Simulation summary

Task: estimate the r2SCAN result for a Zn atom (bonded to 5 O at 1.97 to 2.29 Å) in amorphous InGaZnO4 (defect-free, quenched sample 3) (remark: such values missed their lab check; a learned potential made the glass).
Answer: ⁶⁷Zn quadrupole coupling C_Q (eQV_zz/h) -14.5 MHz and quadrupolar asymmetry parameter η_Q 0.57